Simulation summary

compound	case	theory	remark	result
reaction Rh(hfac)(CO)2* → Rh(CO)2* + hfac* on Rh(111) precovered with 15.9 Zn per nm²	1.57 nm² cell, hfac: hexafluoroacetylacetonate	rev-vdW-DF2	-	d$_{TS}$(Rh-O), breaking bond 2.70 Å; magnitude of the TS imaginary frequency with the slab atoms held fixed 76 cm^-1; Q$_{ads}$^TS (Bader, net) -1.77 e; change in forward activation energy on including zero-point energy -0.08 eV
bare In0.5Ga0.5As(110)	etch step *GaBr + HBr(g) → *GaBr-Br + H (on 1 As), where Br is shared with Ga (HBr splitting its H-Br bond; once the site has reacted with 1 HBr), 1.46 nm² cell	r2SCAN+rVV10	the alloy is an ordered stand-in	ZPE correction to E$_{ads}$ (before reaction) 0.01 eV; ΔZPE of reaction, from isolated reactants to product 0.06 eV
a-GaZnO (Ga:Zn = 1:2)	O atom (neighbours Ga at 1.83 Å (which has 4 O), Ga at 1.89 Å (4 O), Zn at 1.93 Å (4 O)), defect-free, melt-quenched sample 3, broadened by 1 eV, energy scale aligned to the experimental peak of ZnO	r2SCAN with half a core hole	such values missed their lab check; a learned potential made the glass	O K-edge absorption onset at a cross section of 0.25 Mb 532.49 eV; absorption-weighted mean photon energy ⟨E⟩ at the O K edge from 528 to 548 eV 539.30 eV; energy of the 1st of 4 peaks in the oxygen K-edge X-ray absorption spectrum 535.0 eV; energy of the 2nd of 4 peaks in the O K-edge XANES 537.0 eV; position of the 3rd of 4 oxygen K-edge X-ray absorption peaks 542.7 eV; oxygen K-edge absorption peak energy (4th of 4 peaks) 545.0 eV
aqueous-phase hydrolysis of the Si-O linkage by water in the Si(GeH$_3$)$_3$-OH cluster representing SiGe	pure water, 3 explicit water molecules added, via the associative pathway	ωB97M-V/SMD//B3LYP-D4	this method missed its lab check; the change with temperature is unreliable	overall free-energy barrier ΔG‡ (80 °C, largest climb from the reactants or any earlier minimum) 93.5 kJ/mol; lg(k/s⁻¹) per bond from Eyring theory in pure H2O at 80 °C -1.0; overall free-energy barrier ΔG‡ (160 °C, largest climb from the reactants or any earlier minimum) 107.8 kJ/mol; lg(k/s⁻¹) per bond from Eyring theory in pure H2O at 160 °C 0.0
O-covered Ir(111) (0.25 ML, fcc sites, 2×2)	C atom (bonded to 2 H and 2 C) of intact adsorbed EtCOOH, coverage 0.98 × 10¹⁴ cm⁻²	RPBE ΔSCF on r2SCAN+rVV10 geometries	its lab check passed, but had no case like this; at best metastable, as a reacted form is lower; the hole is probably overscreened in this small cell	C 1s core-level binding energy (CLBE, Fermi-level reference, aligned to one measured peak) 285.46 eV
CH$_3$F/monoclinic HfO$_2$($\bar{1}$11) adsorption system, bare surface	adsorbed as the whole molecule, 0.76 per square nanometre	r2SCAN+rVV10	not checked against measurements	adsorption energy E$_{ads}$ (negative = exothermic) -0.80 eV
Si-Si bond oxidation of SiH$_3$-SiH$_3$ (silicon cluster model) by HO$_2$⁻ in aqueous solution	2 more waters included explicitly, 1 mol dm⁻³ etchant, oxidation proceeds stepwise	ωB97M-V/C-PCM//B3LYP-D4	this method missed its lab check	overall free-energy barrier ΔG‡ (25 °C, largest climb from the reactants or any earlier minimum) 46.9 kJ/mol; log₁₀(k$_{TST}$/s⁻¹) per bond (25 °C, [etchant] = 1 M) 4.6
Mg in place of one Si atom 3.4 Å below the Si/Ti-terminated TiSi(210) surface	axes b < c < a	BEEF-vdW on rescaled rev-vdW-DF2 geometries	the same calculation in rev-vdW-DF2 missed its lab check on pure metals	substitution energy of Mg for Si relative to bulk Mg and bulk Si 2.84 eV; energy of the impurity at this site relative to the same kind of site 5.0 Å deep (negative means more stable here) 0.17 eV